DFT results

crystal & case & theory & remark & result \\
\hline
Si(110) capped by a monolayer of F, one on each topmost Si & etch step (*Si)(*SiF)2SiF + F(g) → (*SiF)2SiF2 + *Si• (F• breaking the Si-Si back bond), 1.25 nm² cell & r²SCAN+rVV10 & - & d(Si–F) of the new bond in the product 1.59 Å \\
F/NH-terminated a-Si$_3$N$_4$ (4.3 F/nm², 4.3 NH/nm²) & etch step (*N)2SiF2 + HF(g) + NH3(g) → (*N)SiF3 + *NH + NH3(g) (HF breaking the Si-N back bond, with NH3 as the proton's relay; once the site has reacted with 1 HF), at the Si that starts bonded to F at 1.58, F at 1.58, N at 1.72 and N at 1.74 Å, whose 1.72 Å bond breaks, 1.16 nm² cell & r²SCAN+rVV10 & its edge-sharing tetrahedra may be unusually reactive; one patch of a glass that a learned potential made; one site of one small amorphous model; the surface is metastable, as it has a lower form & newly formed Si–F bond distance in the product state 1.57 Å; newly formed N–H bond distance in the product state 1.01 Å \\
OH-covered SiO$_2$ (0001) surface (α-quartz model) with 9.7 silanediol-type hydroxyls per nm², counted as OH & etch step (*O)2SiF2 + HF(g) → (*O)SiF3 + *OH (HF breaking the Si-O back bond, with a neighbouring group of the surface as the proton's relay), 1.44 nm² cell & r²SCAN+rVV10 & - & d(Si–F) of the new bond in the product 1.57 Å; length of the new O-H bond in the product (shorter of two) 0.96 Å; length of the new O-H bond in the product (longer of two) 0.97 Å \\